HSE06 gives thallium bromide (TlBr4) (C2/m) a calculated energy band gap of 2.30 eV.
r2SCAN+rVV10 gives BaPbCl4 (P4/mmm) a calculated energy band gap of 3.61 eV.
r²SCAN gives intermetallic Er3Ga5 (Pnma) (remark: 4f levels left out) a calculated energy band gap of 0.00 eV.
HSE06 gives PuZnPN (R-3m) a calculated energy band gap of 0.00 eV.
HSE06 predicts that lanthanum gold telluride (LaAu3Te3) (R-3) has a calculated energy band gap of 0.23 eV.
HSE06 gives cesium molybdenum fluoride (Cs3MoF8) (I-42m) a calculated energy band gap of 3.66 eV.
r²SCAN gives langbeinite-type K2Ca2(SO4)3 (P213) a calculated energy band gap of 6.11 eV.
r2SCAN+rVV10 gives C6H8N4O6S2 (C2/c) a calculated energy band gap of 3.96 eV.
HSE06 predicts that Rb2SnBr5Cl (I4mm) has a calculated energy band gap of 2.35 eV.
HSE06 gives cadmium chromium oxide (CdCrO3) (P-1) a calculated energy band gap of 1.96 eV.
HSE06 predicts that C2H4AgN5O5 (Cc) has a calculated energy band gap of 4.59 eV.
HSE06 predicts that RaCaSn (Pnma) has a calculated energy band gap of 0.64 eV.
HSE06 gives barium iron sulfide (Ba3FeS5) (Pnma) a calculated energy band gap of 0.00 eV.
HSE06 predicts that LaHIBr (R3m) has a calculated energy band gap of 4.33 eV.
r²SCAN predicts that strontium cobalt platinum nitride (Sr2CoPtN) (P4/mmm) has a calculated energy band gap of 0.00 eV.
HSE06 gives SrCdAsF (P4/nmm) a calculated energy band gap of 1.63 eV.